Calculated properties

Ir3PtNi4Si8 (Pm), neutral Ir vacancy (next to 4 Ir and 6 Si), 32-atom cell
functional: DFT-r2SCAN
mean outward shift of the defect site's first shell of neighbours: -0.080 Å
largest shift of a host atom: 0.168 Å

La2BiS (#166), (11-20) face, t_film = 10.9 Å
functional: DFT-r2SCAN
density of states within about 0.2 eV of the Fermi level: 0.449 states/eV per atom

ilmenite-type ZnTiO3 (R-3), (10-11) surface, 12.5 Å film
functional: DFT-PBEsol
surface energy: 1.15 J/m²

Ga4N2PAs (#6)
functional: DFT-r2SCAN
lattice constant a: 5.916 Å
lattice constant b: 3.539 Å
lattice constant c: 6.165 Å

Zr5Te6 (#164)
functional: DFT-HSE06
density of states within about 0.4 eV of the Fermi level: 0.436 states/eV per atom

Cs2PtIClBr2 (Pm)
functional: DFT-PBEsol
energy of formation: -1.28 eV per atom

La2Pd2Pb (P4/mbm), Au substituting for Pd, 1 in 12
functional: DFT-HSE06
substitution energy: 0.34 eV

Nb4VRu (#123), (101) face, t_film = 9.0 Å
functional: DFT-r2SCAN
work function: 3.53 eV

Pd4NiAl5 (#123), (110) face, t_film = 6.3 Å
functional: DFT-HSE06
density of states within about 0.2 eV of the Fermi level: 0.322 states/eV per atom

Hf3ZrMo2Si4 (Amm2)
functional: HISS
density of states within about 0.4 eV of the Fermi level: 0.241 states/eV per atom
energy of mixing from Hf2MoSi2 and Zr2MoSi2 in the P4/mbm structure: -0.179 meV/atom

In4GeS3 (I4/mmm), (100) surface, 5.6 Å film
functional: DFT-HSE06
remark: doubtful: it includes the strain energy of another functional's geometry
surface energy: 0.23 J/m²

chalcopyrite InGaSb2, (110) face, t_film = 11.2 Å
functional: HSE03
calculated smallest direct gap: 0.924 eV
measured: bulk Ga0.5In0.5Sb (alloy, F-43m): band gap 0.43 eV